gas-phase oxidative addition CuCp + Si2H6 → Cu(SiH3)2Cp by transition-state theory with Eckart tunneling on r2SCAN-D4//ωB97X-D3(BJ) (remark: the same calculation in ωB97M-V missed its lab check on rates; in ωB97M-V at 300 °C it's limited by collisions, so only an upper bound; overstated, as the saddle lies below the reactants; may be far slower at low pressure) → log₁₀ of the second-order rate constant (cm³ molecule⁻¹ s⁻¹) in the infinite-pressure limit at 100 °C -9.5, log₁₀ of the second-order rate constant (cm³ molecule⁻¹ s⁻¹) in the infinite-pressure limit at 200 °C -9.4, log₁₀ of the second-order rate constant (cm³ molecule⁻¹ s⁻¹) in the infinite-pressure limit at 300 °C -9.4, log₁₀ of the second-order rate constant (cm³ molecule⁻¹ s⁻¹) in the infinite-pressure limit at 400 °C -9.3
gas-phase abstraction Ir(MeCp)(chd) + CH3 → Ir(cyclo[C(CH2)CHCHCHCH])(chd) + CH4, chd: 1,3-cyclohexadiene by transition-state theory with Eckart tunneling on ωB97M-V//ωB97X-D3(BJ) (remark: not checked against measurements) → log₁₀ of the second-order rate constant (cm³ molecule⁻¹ s⁻¹) in the infinite-pressure limit at 100 °C -19.3, log₁₀ of the second-order rate constant (cm³ molecule⁻¹ s⁻¹) in the infinite-pressure limit at 200 °C -18.3, log₁₀ of the second-order rate constant (cm³ molecule⁻¹ s⁻¹) in the infinite-pressure limit at 300 °C -17.5, log₁₀ of the second-order rate constant (cm³ molecule⁻¹ s⁻¹) in the infinite-pressure limit at 400 °C -16.9
gas-phase protolysis Ir(acac)(CO)2 + N2H4 → Ir(NH2NH)(CO)2 + Hacac, Hacac: acetylacetone (enol), acac: acetylacetonate by transition-state theory with Eckart tunneling on PW6B95-D3(BJ)//ωB97X-D3(BJ) (remark: the same calculation in ωB97M-V missed its lab check on rates) → log₁₀ of the second-order rate constant (cm³ molecule⁻¹ s⁻¹) in the infinite-pressure limit at 100 °C -27.1, log₁₀ of the second-order rate constant (cm³ molecule⁻¹ s⁻¹) in the infinite-pressure limit at 200 °C -24.4, log₁₀ of the second-order rate constant (cm³ molecule⁻¹ s⁻¹) in the infinite-pressure limit at 300 °C -22.6, log₁₀ of the second-order rate constant (cm³ molecule⁻¹ s⁻¹) in the infinite-pressure limit at 400 °C -21.3
vapor-phase ligand metathesis of WOCl4 with Si2H6 giving WH(O)Cl3 and SiH3SiH2Cl by transition-state theory with Eckart tunneling on PBE0-D3(BJ)//ωB97X-D3(BJ) (remark: not checked against measurements; part of the path wasn't followed, so the barrier may be higher) → log₁₀ of the second-order rate constant (cm³ molecule⁻¹ s⁻¹) in the infinite-pressure limit at 100 °C -24.7, log₁₀ of the second-order rate constant (cm³ molecule⁻¹ s⁻¹) in the infinite-pressure limit at 200 °C -22.5, log₁₀ of the second-order rate constant (cm³ molecule⁻¹ s⁻¹) in the infinite-pressure limit at 300 °C -21.1, log₁₀ of the second-order rate constant (cm³ molecule⁻¹ s⁻¹) in the infinite-pressure limit at 400 °C -20.0
the gas-phase abstraction CuCl + H → Cu + HCl by transition-state theory with Eckart tunneling on r2SCAN-D4//ωB97X-D3(BJ) (remark: not checked against measurements; in ωB97M-V at 300 °C it's limited by collisions, so only an upper bound; overstated, as the saddle lies below the reactants) → log₁₀ of the second-order rate constant (cm³ molecule⁻¹ s⁻¹) in the infinite-pressure limit at 100 °C -8.7, log₁₀ of the second-order rate constant (cm³ molecule⁻¹ s⁻¹) in the infinite-pressure limit at 200 °C -8.6, log₁₀ of the second-order rate constant (cm³ molecule⁻¹ s⁻¹) in the infinite-pressure limit at 300 °C -8.6, log₁₀ of the second-order rate constant (cm³ molecule⁻¹ s⁻¹) in the infinite-pressure limit at 400 °C -8.5
the gas-phase reaction HfCpCl3 + Si(OCH3)(OSiH3)3 → Hf(OSi(OSiH3)3)Cl3 + cyclo[CH(CH3)CHCHCHCH], second reactant: a molecular model of a methoxy group; surface modeled: silica by transition-state theory with Eckart tunneling on PW6B95-D3(BJ)//ωB97X-D3(BJ) (remark: not checked against measurements; another of the model's groups binds in the highest saddle, which may lie too low) → log₁₀ of the second-order rate constant (cm³ molecule⁻¹ s⁻¹) in the infinite-pressure limit at 100 °C -49.9, log₁₀ of the second-order rate constant (cm³ molecule⁻¹ s⁻¹) in the infinite-pressure limit at 200 °C -43.1, log₁₀ of the second-order rate constant (cm³ molecule⁻¹ s⁻¹) in the infinite-pressure limit at 300 °C -38.7, log₁₀ of the second-order rate constant (cm³ molecule⁻¹ s⁻¹) in the infinite-pressure limit at 400 °C -35.5
reaction MoOF4(g) + SiH4(g) → MoO(SiH3)F3(g) + HF(g) by transition-state theory with Eckart tunneling on r2SCAN-D4//ωB97X-D3(BJ) (ωB97X-V for some structures) (remark: not checked against measurements) → log₁₀ of the second-order rate constant (cm³ molecule⁻¹ s⁻¹) in the infinite-pressure limit at 100 °C -36.6, log₁₀ of the second-order rate constant (cm³ molecule⁻¹ s⁻¹) in the infinite-pressure limit at 200 °C -31.6, log₁₀ of the second-order rate constant (cm³ molecule⁻¹ s⁻¹) in the infinite-pressure limit at 300 °C -28.2, log₁₀ of the second-order rate constant (cm³ molecule⁻¹ s⁻¹) in the infinite-pressure limit at 400 °C -25.8
gas-phase protolysis Ru(C2H5)Cp(CO)2 + HCOOH → Ru(HCOO)Cp(CO)2 + C2H6 by transition-state theory with Eckart tunneling on PBE0-D3(BJ)//ωB97X-D3(BJ) (remark: the same calculation in ωB97M-V missed its lab check on rates; one step's saddle wasn't found in DFT) → log₁₀ of the second-order rate constant (cm³ molecule⁻¹ s⁻¹) in the infinite-pressure limit at 100 °C -29.1, log₁₀ of the second-order rate constant (cm³ molecule⁻¹ s⁻¹) in the infinite-pressure limit at 200 °C -26.1, log₁₀ of the second-order rate constant (cm³ molecule⁻¹ s⁻¹) in the infinite-pressure limit at 300 °C -24.1, log₁₀ of the second-order rate constant (cm³ molecule⁻¹ s⁻¹) in the infinite-pressure limit at 400 °C -22.7
vapor-phase conversion of TaCl5 to Ta(N(CH3)2)Cl4 by protonolysis with HN(CH3)2 (byproduct HCl) by transition-state theory with Eckart tunneling on CCSD(T)//ωB97X-D3(BJ) (remark: the same calculation in ωB97M-V missed its lab check on rates; the pair may be trapped as a complex; its basis overbinds saddles with such heavy atoms, so the barrier is probably too low) → log₁₀ of the second-order rate constant (cm³ molecule⁻¹ s⁻¹) in the infinite-pressure limit at 100 °C -18.4, log₁₀ of the second-order rate constant (cm³ molecule⁻¹ s⁻¹) in the infinite-pressure limit at 200 °C -17.5, log₁₀ of the second-order rate constant (cm³ molecule⁻¹ s⁻¹) in the infinite-pressure limit at 300 °C -16.9, log₁₀ of the second-order rate constant (cm³ molecule⁻¹ s⁻¹) in the infinite-pressure limit at 400 °C -16.4
gas-phase ligand exchange MoH2Cp2 + SiH2Cl2 → MoHCp2Cl + SiH3Cl by transition-state theory with Eckart tunneling on PBE0-D3(BJ)//ωB97X-D3(BJ) (remark: not checked against measurements) → log₁₀ of the second-order rate constant (cm³ molecule⁻¹ s⁻¹) in the infinite-pressure limit at 100 °C -32.0, log₁₀ of the second-order rate constant (cm³ molecule⁻¹ s⁻¹) in the infinite-pressure limit at 200 °C -28.3, log₁₀ of the second-order rate constant (cm³ molecule⁻¹ s⁻¹) in the infinite-pressure limit at 300 °C -25.9, log₁₀ of the second-order rate constant (cm³ molecule⁻¹ s⁻¹) in the infinite-pressure limit at 400 °C -24.1
gas-phase ligand exchange Ru(dmpd)2 + AlH3 → RuH(dmpd) + AlH2(dmpd), dmpd: 2,4-dimethylpentadienyl by transition-state theory with Eckart tunneling on PBE0-D3(BJ)//ωB97X-D3(BJ) (remark: not checked against measurements; in ωB97M-V at 300 °C it's limited by the products' separation, so only an upper bound; one step's saddle wasn't found in DFT) → log₁₀ of the second-order rate constant (cm³ molecule⁻¹ s⁻¹) in the infinite-pressure limit at 100 °C -29.1, log₁₀ of the second-order rate constant (cm³ molecule⁻¹ s⁻¹) in the infinite-pressure limit at 200 °C -24.1, log₁₀ of the second-order rate constant (cm³ molecule⁻¹ s⁻¹) in the infinite-pressure limit at 300 °C -20.8, log₁₀ of the second-order rate constant (cm³ molecule⁻¹ s⁻¹) in the infinite-pressure limit at 400 °C -18.5
gas-phase reaction WF6 + Si(OH)(NH2)3 → W(OSi(NH2)3)F5 + HF, second reactant: a molecular model of a silanol on nitride; surface modeled: silicon nitride by transition-state theory with Eckart tunneling on PBE0-D3(BJ)//ωB97X-D3(BJ) (remark: not checked against measurements) → log₁₀ of the second-order rate constant (cm³ molecule⁻¹ s⁻¹) in the infinite-pressure limit at 100 °C -21.1, log₁₀ of the second-order rate constant (cm³ molecule⁻¹ s⁻¹) in the infinite-pressure limit at 200 °C -19.9, log₁₀ of the second-order rate constant (cm³ molecule⁻¹ s⁻¹) in the infinite-pressure limit at 300 °C -19.1, log₁₀ of the second-order rate constant (cm³ molecule⁻¹ s⁻¹) in the infinite-pressure limit at 400 °C -18.5
reaction SiCl(CH3)3(g) + Si2H6(g) → CH3Si(CH3)2SiH3(g) + SiH3Cl(g) by transition-state theory with Eckart tunneling on r2SCAN-D4//ωB97X-D3(BJ) (remark: not checked against measurements) → log₁₀ of the second-order rate constant (cm³ molecule⁻¹ s⁻¹) in the infinite-pressure limit at 100 °C -50.6, log₁₀ of the second-order rate constant (cm³ molecule⁻¹ s⁻¹) in the infinite-pressure limit at 200 °C -43.0, log₁₀ of the second-order rate constant (cm³ molecule⁻¹ s⁻¹) in the infinite-pressure limit at 300 °C -38.1, log₁₀ of the second-order rate constant (cm³ molecule⁻¹ s⁻¹) in the infinite-pressure limit at 400 °C -34.6
gas-phase reaction WF6 + H2O2 → W(OOH)F5 + HF by transition-state theory with Eckart tunneling on ωB97M-V//ωB97X-D3(BJ) (remark: this method missed its lab check on rates) → log₁₀ of the second-order rate constant (cm³ molecule⁻¹ s⁻¹) in the infinite-pressure limit at 100 °C -25.1, log₁₀ of the second-order rate constant (cm³ molecule⁻¹ s⁻¹) in the infinite-pressure limit at 200 °C -22.7, log₁₀ of the second-order rate constant (cm³ molecule⁻¹ s⁻¹) in the infinite-pressure limit at 300 °C -21.1, log₁₀ of the second-order rate constant (cm³ molecule⁻¹ s⁻¹) in the infinite-pressure limit at 400 °C -20.0
vapor-phase ligand metathesis of ScCl3 with SiH2Cl2 giving ScHCl2 and SiHCl3 by transition-state theory with Eckart tunneling on PW6B95-D3(BJ)//ωB97X-D3(BJ) (remark: not checked against measurements; in ωB97M-V at 300 °C it's limited by the products' separation, so only an upper bound) → log₁₀ of the second-order rate constant (cm³ molecule⁻¹ s⁻¹) in the infinite-pressure limit at 100 °C -27.1, log₁₀ of the second-order rate constant (cm³ molecule⁻¹ s⁻¹) in the infinite-pressure limit at 200 °C -23.2, log₁₀ of the second-order rate constant (cm³ molecule⁻¹ s⁻¹) in the infinite-pressure limit at 300 °C -20.7, log₁₀ of the second-order rate constant (cm³ molecule⁻¹ s⁻¹) in the infinite-pressure limit at 400 °C -18.9
gas-phase reaction MoO2Br2 + Si(OSiH3)3 → MoO2Br + SiBr(OSiH3)3, second reactant: a molecular model of an E′ centre, which is a threefold Si with an unpaired electron; surface modeled: silica by transition-state theory with Eckart tunneling on PBE0-D3(BJ)//ωB97X-D3(BJ) (remark: not checked against measurements; the pair has a much lower bound form, so the molecule may stay on the site instead; part of the path wasn't followed, so the barrier may be higher; overstated, as the saddle lies below the reactants; another path may be far faster) → log₁₀ of the second-order rate constant (cm³ molecule⁻¹ s⁻¹) in the infinite-pressure limit at 100 °C -13.6, log₁₀ of the second-order rate constant (cm³ molecule⁻¹ s⁻¹) in the infinite-pressure limit at 200 °C -14.2, log₁₀ of the second-order rate constant (cm³ molecule⁻¹ s⁻¹) in the infinite-pressure limit at 300 °C -14.6, log₁₀ of the second-order rate constant (cm³ molecule⁻¹ s⁻¹) in the infinite-pressure limit at 400 °C -14.8
gas-phase reaction RuO4 + cyclo[NHSiH2NHSiH2] → RuO3(cyclo[NSiH2NHSiH2])(OH), second reactant: a molecular model of a silazane ring of two Si; surface modeled: silicon nitride by transition-state theory with Eckart tunneling on ωB97M-V//ωB97X-D3(BJ) (remark: not checked against measurements; a structure keeps a stray imaginary mode; spin-contaminated) → log₁₀ of the second-order rate constant (cm³ molecule⁻¹ s⁻¹) in the infinite-pressure limit at 100 °C -33.2, log₁₀ of the second-order rate constant (cm³ molecule⁻¹ s⁻¹) in the infinite-pressure limit at 200 °C -29.2, log₁₀ of the second-order rate constant (cm³ molecule⁻¹ s⁻¹) in the infinite-pressure limit at 300 °C -26.5, log₁₀ of the second-order rate constant (cm³ molecule⁻¹ s⁻¹) in the infinite-pressure limit at 400 °C -24.6
bimolecular gas-phase abstraction step H + AlH(CH3)2 → Al(CH3)2 + H2 by transition-state theory with Eckart tunneling on ωB97M-V//ωB97X-D3(BJ) (remark: in ωB97M-V at 300 °C it's limited by collisions, so only an upper bound; overstated, as the saddle lies below the reactants) → log₁₀ of the second-order rate constant (cm³ molecule⁻¹ s⁻¹) in the infinite-pressure limit at 100 °C -8.7, log₁₀ of the second-order rate constant (cm³ molecule⁻¹ s⁻¹) in the infinite-pressure limit at 200 °C -8.7, log₁₀ of the second-order rate constant (cm³ molecule⁻¹ s⁻¹) in the infinite-pressure limit at 300 °C -8.8, log₁₀ of the second-order rate constant (cm³ molecule⁻¹ s⁻¹) in the infinite-pressure limit at 400 °C -9.1
the gas-phase ligand exchange MoOCl4 + Si2H6 → MoH(O)Cl3 + SiH3SiH2Cl by transition-state theory with Eckart tunneling on r2SCAN-D4//ωB97X-D3(BJ) (remark: not checked against measurements; part of the path wasn't followed, so the barrier may be higher) → log₁₀ of the second-order rate constant (cm³ molecule⁻¹ s⁻¹) in the infinite-pressure limit at 100 °C -25.5, log₁₀ of the second-order rate constant (cm³ molecule⁻¹ s⁻¹) in the infinite-pressure limit at 200 °C -23.2, log₁₀ of the second-order rate constant (cm³ molecule⁻¹ s⁻¹) in the infinite-pressure limit at 300 °C -21.6, log₁₀ of the second-order rate constant (cm³ molecule⁻¹ s⁻¹) in the infinite-pressure limit at 400 °C -20.5
gas-phase reaction MoOF4 + B(OH)(OSiH3)2 → MoO(OB(OSiH3)2)F3 + HF, second reactant: a molecular model of boron's hydroxyl; surface modeled: silica by transition-state theory with Eckart tunneling on PW6B95-D3(BJ)//ωB97X-D3(BJ) (remark: not checked against measurements) → log₁₀ of the second-order rate constant (cm³ molecule⁻¹ s⁻¹) in the infinite-pressure limit at 100 °C -19.2, log₁₀ of the second-order rate constant (cm³ molecule⁻¹ s⁻¹) in the infinite-pressure limit at 200 °C -18.3, log₁₀ of the second-order rate constant (cm³ molecule⁻¹ s⁻¹) in the infinite-pressure limit at 300 °C -17.7, log₁₀ of the second-order rate constant (cm³ molecule⁻¹ s⁻¹) in the infinite-pressure limit at 400 °C -17.3
gas-phase ligand exchange Pt(CH3)2(cod) + SiH2Cl2 → Pt(CH3)(cod)Cl + SiH2ClCH3, cod: 1,5-cyclooctadiene by transition-state theory with Eckart tunneling on PBE0-D3(BJ)//ωB97X-D3(BJ) (remark: not checked against measurements; part of the path wasn't followed, so the barrier may be higher) → log₁₀ of the second-order rate constant (cm³ molecule⁻¹ s⁻¹) in the infinite-pressure limit at 100 °C -31.7, log₁₀ of the second-order rate constant (cm³ molecule⁻¹ s⁻¹) in the infinite-pressure limit at 200 °C -28.5, log₁₀ of the second-order rate constant (cm³ molecule⁻¹ s⁻¹) in the infinite-pressure limit at 300 °C -26.3, log₁₀ of the second-order rate constant (cm³ molecule⁻¹ s⁻¹) in the infinite-pressure limit at 400 °C -24.8
gas-phase reaction HN(CH3)2 + Si(OH)(OSiH3)3 → H2O + Si(OSiH3)3(N(CH3)2), second reactant: a molecular model of a lone silanol; surface modeled: silica by transition-state theory with Eckart tunneling on PBE0-D3(BJ)//ωB97X-D3(BJ) (remark: not checked against measurements) → log₁₀ of the second-order rate constant (cm³ molecule⁻¹ s⁻¹) in the infinite-pressure limit at 100 °C -30.4, log₁₀ of the second-order rate constant (cm³ molecule⁻¹ s⁻¹) in the infinite-pressure limit at 200 °C -27.6, log₁₀ of the second-order rate constant (cm³ molecule⁻¹ s⁻¹) in the infinite-pressure limit at 300 °C -25.7, log₁₀ of the second-order rate constant (cm³ molecule⁻¹ s⁻¹) in the infinite-pressure limit at 400 °C -24.3
vapor-phase ligand metathesis of NbF5 with AlH3 giving NbHF4 and AlH2F by transition-state theory with Eckart tunneling on PW6B95-D3(BJ)//ωB97X-D3(BJ) (remark: not checked against measurements; in ωB97M-V at 300 °C it's limited by collisions, so only an upper bound; overstated, as the saddle lies below the reactants) → log₁₀ of the second-order rate constant (cm³ molecule⁻¹ s⁻¹) in the infinite-pressure limit at 100 °C -9.4, log₁₀ of the second-order rate constant (cm³ molecule⁻¹ s⁻¹) in the infinite-pressure limit at 200 °C -9.3, log₁₀ of the second-order rate constant (cm³ molecule⁻¹ s⁻¹) in the infinite-pressure limit at 300 °C -9.3, log₁₀ of the second-order rate constant (cm³ molecule⁻¹ s⁻¹) in the infinite-pressure limit at 400 °C -9.2
the gas-phase reaction WF6 + Si(OCH3)(OSiH3)3 → W(CH3O)F5 + SiF(OSiH3)3, second reactant: a molecular model of a methoxy group; surface modeled: silica by transition-state theory with Eckart tunneling on PW6B95-D3(BJ)//ωB97X-D3(BJ) (remark: not checked against measurements; part of the path wasn't followed, so the barrier may be higher) → log₁₀ of the second-order rate constant (cm³ molecule⁻¹ s⁻¹) in the infinite-pressure limit at 100 °C -23.6, log₁₀ of the second-order rate constant (cm³ molecule⁻¹ s⁻¹) in the infinite-pressure limit at 200 °C -22.2, log₁₀ of the second-order rate constant (cm³ molecule⁻¹ s⁻¹) in the infinite-pressure limit at 300 °C -21.2, log₁₀ of the second-order rate constant (cm³ molecule⁻¹ s⁻¹) in the infinite-pressure limit at 400 °C -20.5